## a-InGaZnO$_4$ at a low density of 5.24 g/cm³, In atom (bonded to 5 O; 3.81 Å from the defect) at an O vacancy holding one H (charge +1; as H on metal; the missing O was bonded to 2 Ga and 1 Zn; nearest metals Ga at 1.7 Å, Zn at 1.8 Å, Ga at 2.8 Å, Zn at 3.4 Å and Ga at 3.7 Å)
r2SCAN meta-GGA results
remark: such values missed their lab check, which had only other elements; a learned potential made the glass; the structure isn't a minimum in HSE06; includes a lasting rearrangement of the glass
¹¹⁵In quadrupole coupling C_Q (eQV_zz/h): 156 MHz
electric field gradient asymmetry parameter: 0.34